Calculated properties

Compound  Case  Method  Remark  m*_opt (holes) [m_0]  Unscreened plasma energy ħω_p [eV]
Si3Ge in the P-4m2 structure with 3.12% substitution of Ge by B (3.8×10²⁰ cm⁻³)  ordered alloy supercell, periodic charge-neutral doping, pristine r2SCAN lattice constants, SOC not included  LAK on r2SCAN geometries  the same calculation in HSE06 missed its lab check  0.342  1.23
GaN:Be (P63mc, [Be] = 2.7×10²¹ cm⁻³, 6.25% of Ga sites)  periodic charge-neutral doping, pristine r2SCAN lattice constants, SOC not included  LAK on r2SCAN geometries  the same calculation in HSE06 missed its lab check  1.52  1.58
B-doped Si (Fd-3m, 9.2×10²⁰ cm⁻³, 1.85 at.% substitutional B)  periodic charge-neutral doping, pristine r2SCAN lattice constants, SOC not included  TASK on r2SCAN geometries  the same calculation in HSE06 missed its lab check  0.339  1.93
diamond-cubic Si (Fd-3m) with 3.12% of its atoms replaced by Al (1.5×10²¹ cm⁻³)  periodic charge-neutral doping, pristine r2SCAN lattice constants, SOC not included  DFT (r2SCAN)  the same calculation in HSE06 missed its lab check  0.401  2.31
SiGe (space group F-43m) doped with 7.3×10²⁰ cm⁻³ In occupying 3.12% of the Ge sublattice  ordered alloy supercell, periodic charge-neutral doping, pristine r2SCAN lattice constants, SOC not included  LAK on r2SCAN geometries  the same calculation in HSE06 missed its lab check  0.343  1.72
F-43m SiGe with [Al_Si] = 1.5×10²¹ cm⁻³ (6.25% of Si sites)  ordered alloy supercell, periodic charge-neutral doping, pristine r2SCAN lattice constants, SOC not included  TASK on r2SCAN geometries  the same calculation in HSE06 missed its lab check  0.328  2.48
4H-SiC (P63mc) doped with indium to 1.0×10²¹ cm⁻³ (2.08% of the silicon sites)  neutral dopants periodically arranged on hexagonal sites (4 C neighbors, symmetry 3m), undoped lattice constants from r2SCAN, SOC omitted  DFT (r2SCAN)  the same calculation in HSE06 missed its lab check; another form is close in energy, and other methods may prefer it; the mass is rough, as the band is strongly mixed  1.47  0.973
4H-SiC (P63mc) doped with gallium to 1.3×10²¹ cm⁻³ (2.78% of the silicon sites)  neutral dopants periodically arranged on hexagonal sites (4 C neighbors, symmetry 3m), undoped lattice constants from r2SCAN, SOC omitted  DFT (r2SCAN)  the same calculation in HSE06 missed its lab check; another form is close in energy, and other methods may prefer it; the mass is rough, as the band is strongly mixed  1.15  1.27